Calculated properties

* C-decorated Σ3(112)/[1-10] STGB in fcc-Rh, interstitial, 2.83 solute atoms/nm²: PBEsol + Landauer transport (remark: the same calculation in r2SCAN missed its lab check on pure metals' clean boundaries; may not be converged) increase in resistance-area product over the clean boundary 0.005 fΩ m², specific resistance 0.390 fΩ m², mean electron reflection probability 47.3 %, Landauer G/A 1.211 ×10¹⁵ S/m²
* interstitial oxygen at an asymmetric 64° grain boundary in hexagonal close-packed ruthenium, boundary planes (8 -9 1 12)/(3 2 -5 -18), position 82 in the MLIP stability order of 159 sites (most stable = 1), coverage of 0.8 solute atoms per nm²: LAK + Landauer transport (remark: the same calculation in r2SCAN missed its lab check on pure metals' clean boundaries) increase in resistance-area product over the clean boundary 0.025 fΩ m², specific resistance 0.724 fΩ m², mean reflection coefficient for electrons arriving from the (8 -9 1 12) grain 54.7 %, mean reflection coefficient for electrons arriving from the (3 2 -5 -18) grain 56.6 %, Landauer G/A 0.7687 ×10¹⁵ S/m²
* Ag at the Σ3 (111) symmetric tilt boundary about [1-10] in bcc Mo, replacing Mo, 5.82 solute atoms per nm²: r2SCAN + Landauer transport (remark: this method missed its lab check on pure metals' clean boundaries; may not be converged) increase in resistance-area product over the clean boundary 0.553 fΩ m², specific resistance 1.34 fΩ m², mean electron reflection probability 61.9 %, Landauer G/A 0.4621 ×10¹⁵ S/m²
* Mo at the Σ11 (113)[1-10] symmetric tilt grain boundary in fcc Cu, substituting for Cu, 1.18 solute atoms per nm²: LDA + Landauer transport (remark: the same calculation in r2SCAN missed its lab check on pure metals' clean boundaries; what a magnetic solute adds depends strongly on the functional; the functionals differ on the solute's moment; may not be converged; its magnetic state is unsure) increase in resistance-area product over the clean boundary 0.39 fΩ m², specific resistance 0.454 fΩ m², mean electron reflection probability 34.1 %, Landauer G/A 0.7506 ×10¹⁵ S/m²